DFT results

BLYP run on TlInP2S7 in C2 finished: calculated largest energy gap near the Fermi level = 1.644 eV, calculated energy separation between the highest filled and lowest empty states = 1.644 eV